Calculated properties

Q: What does hybrid DFT (HSE06) give for a Ge vacancy near the relaxed Si0.25Ge0.75(001)/SiO2 interface (6.1 Å into the Si0.25Ge0.75 from interface 2, at a site bonded to 3 Ge + 1 Si) (remark: one site in one model; this method missed its lab check)?
A: The transition level above valence band of Si0.25Ge0.75 (0/-1) is 0.18 eV, the transition level below conduction band of Si0.25Ge0.75 (0/-1) is 0.65 eV, the transition level above valence band of amorphous SiO2 (0/-1) is 4.55 eV and the transition level below conduction band of amorphous SiO2 (0/-1) is 2.92 eV.